Calculated properties

1. GeP, As substituting for Ge (site 3 of 3) in a sheet, 1 in 18: HSE06+D3(BJ) electron affinity χ 3.79 eV
2. ordered Cs0.5Rb0.5O(1 0 0) (Imm2), t_film = 4.2 Å: DFT-PBE electron affinity χ 0.98 eV
3. CuPt-ordered In0.5Al0.5P(11-20), t_film = 6.0 Å: DFT-PBEsol electron affinity χ 4.93 eV
4. c-Si(1 1 0), 5.8 Å thick hydrogen-passivated film: DFT-HSE06 electron affinity χ 3.10 eV